DFT results

- Pt3Ta (space group Pmmn), in the TaAu3 lattice: OFR2 density of states within about 0.4 eV of the Fermi level 0.614 states/eV per atom
- Zn3Sn3Se4Te2 (space group C2/m): HSE06 hybrid DFT density of states within about 0.4 eV of the Fermi level 0.167 states/eV per atom
- CoPtNi4Al8 (space group P2/m): DFT (PBEsol) density of states within about 0.4 eV of the Fermi level 0.292 states/eV per atom
- AlAs3Ga5N3 (space group P3m1): r2SCAN-L density of states within about 0.4 eV of the Fermi level 0.068 states/eV per atom
- Co6VSi4 (space group P-6m2), on the lattice of Co6ZrSi4: r2SCAN meta-GGA density of states within about 0.4 eV of the Fermi level 0.745 states/eV per atom, spin polarisation near the Fermi level -15.90 %, largest spin moment on one atom 0.944 μB
- Sc4Ru3Pd (space group Cmmm): r2SCAN meta-GGA density of states within about 0.4 eV of the Fermi level 0.547 states/eV per atom
- Ag2TiV3Zr6 (space group Cmmm): DFT (PBEsol) (remark: doubtful) density of states within about 0.4 eV of the Fermi level 1.238 states/eV per atom, spin polarisation near the Fermi level -2.57 %, largest spin moment on one atom 1.273 μB, energy relative to the I4mm order 0.379 meV/atom
- C2CuN2Se2 (space group C2/m): r2SCAN+D3(BJ)-ATM density of states within about 0.4 eV of the Fermi level 0.208 states/eV per atom, spin polarisation near the Fermi level -9.88 %, largest spin moment on one atom 0.271 μB